DFT results

## isolated neutral Mg–Pt diatomic system, lowest electronic state found, head-on collision, vs. center-of-mass energy
scalar-relativistic LDA results
remark: not checked against measurements; lacks spin-orbit coupling, which matters here
distance of closest approach r_0 at E = 1 eV: 1.712 angstrom
distance of closest approach r_0 at E = 3 eV: 1.637 angstrom
distance of closest approach r_0 at E = 10 eV: 1.476 angstrom
distance of closest approach r_0 at E = 30 eV: 1.270 angstrom
distance of closest approach r_0 at E = 100 eV: 1.015 angstrom

## isolated neutral Tc–Sb diatomic system, lowest electronic state found, head-on collision, vs. center-of-mass energy
scalar-relativistic PBE0 results
remark: not checked against measurements
distance of closest approach r_0 at E = 1 eV: 1.981 angstrom
distance of closest approach r_0 at E = 3 eV: 1.895 angstrom
distance of closest approach r_0 at E = 10 eV: 1.724 angstrom
distance of closest approach r_0 at E = 30 eV: 1.506 angstrom
distance of closest approach r_0 at E = 100 eV: 1.220 angstrom
distance of closest approach r_0 at E = 300 eV: 0.956 angstrom

## an isolated pair of neutral Ag and W atoms, lowest electronic state found, head-on collision, by centre-of-mass energy
scalar-relativistic r2SCAN results
remark: not checked against measurements; lacks spin-orbit coupling, which matters here
distance of closest approach r_0 at E = 1 eV: 2.036 angstrom
distance of closest approach r_0 at E = 3 eV: 1.914 angstrom
distance of closest approach r_0 at E = 10 eV: 1.705 angstrom
distance of closest approach r_0 at E = 30 eV: 1.470 angstrom
distance of closest approach r_0 at E = 100 eV: 1.198 angstrom

## isolated neutral Li–Sr diatomic system, lowest electronic state found, head-on collision, vs. center-of-mass energy
scalar-relativistic CCSD(T) results
remark: not checked against measurements
distance of closest approach r_0 at E = 1 eV: 2.450 angstrom
distance of closest approach r_0 at E = 3 eV: 1.904 angstrom
distance of closest approach r_0 at E = 30 eV: 1.058 angstrom
distance of closest approach r_0 at E = 100 eV: 0.730 angstrom
distance of closest approach r_0 at E = 300 eV: 0.4995 angstrom
distance of closest approach r_0 at E = 1000 eV: 0.3025 angstrom

## isolated neutral N–W diatomic system, lowest electronic state found, head-on collision, vs. center-of-mass energy
scalar-relativistic r2SCAN results
remark: not checked against measurements; lacks spin-orbit coupling, which matters here
distance of closest approach r_0 at E = 1 eV: 1.302 angstrom
distance of closest approach r_0 at E = 3 eV: 1.267 angstrom
distance of closest approach r_0 at E = 10 eV: 1.182 angstrom
distance of closest approach r_0 at E = 30 eV: 1.045 angstrom
distance of closest approach r_0 at E = 100 eV: 0.850 angstrom

## an isolated pair of neutral Be and Mn atoms, lowest electronic state found, head-on collision, by centre-of-mass energy
scalar-relativistic LDA results
remark: not checked against measurements
distance of closest approach r_0 at E = 1000 eV: 0.2872 angstrom
distance of closest approach r_0 at E = 3000 eV: 0.1707 angstrom

## an isolated pair of neutral Ne and Au atoms, lowest electronic state found, head-on collision, by centre-of-mass energy
scalar-relativistic MP2 results
remark: not checked against measurements
distance of closest approach r_0 at E = 1 eV: 2.093 angstrom
distance of closest approach r_0 at E = 3 eV: 1.783 angstrom
distance of closest approach r_0 at E = 10 eV: 1.491 angstrom
distance of closest approach r_0 at E = 30 eV: 1.249 angstrom
distance of closest approach r_0 at E = 100 eV: 0.984 angstrom
distance of closest approach r_0 at E = 300 eV: 0.750 angstrom

## isolated neutral Mn–Ni diatomic system, lowest electronic state found, head-on collision, vs. center-of-mass energy
scalar-relativistic MP2 results
remark: not checked against measurements; far from CCSD(T), as second order isn't enough
distance of closest approach r_0 at E = 30 eV: 1.130 angstrom

## isolated neutral Kr–Pb diatomic system, lowest electronic state found, head-on collision, vs. center-of-mass energy
scalar-relativistic LDA results
remark: not checked against measurements; lacks spin-orbit coupling, which matters here
distance of closest approach r_0 at E = 1 eV: 2.374 angstrom
distance of closest approach r_0 at E = 3 eV: 2.151 angstrom
distance of closest approach r_0 at E = 10 eV: 1.853 angstrom
distance of closest approach r_0 at E = 30 eV: 1.559 angstrom
distance of closest approach r_0 at E = 100 eV: 1.238 angstrom

## isolated neutral F–S diatomic system, lowest electronic state found, head-on collision, vs. center-of-mass energy
scalar-relativistic MP2 results
remark: not checked against measurements
distance of closest approach r_0 at E = 1000 eV: 0.343 angstrom
distance of closest approach r_0 at E = 3000 eV: 0.2103 angstrom

## isolated neutral C–Ne diatomic system, lowest electronic state found, head-on collision, vs. center-of-mass energy
scalar-relativistic PBE0 results
remark: not checked against measurements
distance of closest approach r_0 at E = 1 eV: 1.620 angstrom
distance of closest approach r_0 at E = 3 eV: 1.325 angstrom
distance of closest approach r_0 at E = 10 eV: 1.025 angstrom
distance of closest approach r_0 at E = 30 eV: 0.804 angstrom
distance of closest approach r_0 at E = 100 eV: 0.593 angstrom
distance of closest approach r_0 at E = 300 eV: 0.4194 angstrom

## isolated neutral Cr–Bi diatomic system, lowest electronic state found, head-on collision, vs. center-of-mass energy
scalar-relativistic CCSD(T) results
remark: not checked against measurements
distance of closest approach r_0 at E = 300 eV: 0.904 angstrom
distance of closest approach r_0 at E = 1000 eV: 0.660 angstrom
distance of closest approach r_0 at E = 3000 eV: 0.4756 angstrom

## isolated neutral Rh–I diatomic system, lowest electronic state found, head-on collision, vs. center-of-mass energy
scalar-relativistic Hartree-Fock results
remark: not checked against measurements
distance of closest approach r_0 at E = 1 eV: 2.075 angstrom
distance of closest approach r_0 at E = 3 eV: 1.982 angstrom
distance of closest approach r_0 at E = 10 eV: 1.765 angstrom
distance of closest approach r_0 at E = 30 eV: 1.517 angstrom
distance of closest approach r_0 at E = 100 eV: 1.237 angstrom
distance of closest approach r_0 at E = 300 eV: 0.981 angstrom

## an isolated pair of neutral Ca and Mn atoms, lowest electronic state found, head-on collision, by centre-of-mass energy
scalar-relativistic r2SCAN results
remark: not checked against measurements
distance of closest approach r_0 at E = 1000 eV: 0.4935 angstrom
distance of closest approach r_0 at E = 3000 eV: 0.3302 angstrom

## isolated neutral Fe–Ge diatomic system, lowest electronic state found, head-on collision, vs. center-of-mass energy
scalar-relativistic LDA results
remark: not checked against measurements
distance of closest approach r_0 at E = 1000 eV: 0.540 angstrom
distance of closest approach r_0 at E = 3000 eV: 0.3832 angstrom

## isolated neutral Ge–Hg diatomic system, lowest electronic state found, head-on collision, vs. center-of-mass energy
scalar-relativistic PBE0 results
remark: not checked against measurements
distance of closest approach r_0 at E = 1000 eV: 0.683 angstrom
distance of closest approach r_0 at E = 3000 eV: 0.503 angstrom